MnVP2 (Pmn21) by AM05 => density of states within about 0.2 eV of the Fermi level 0.751 states/eV per atom
NiPd2PtSi4 (Pm), +2% [100] uniaxial strain by PBEsol => longest distance from Pd to its first shell of neighbours 2.889 Å, mean transverse strain -0.706 %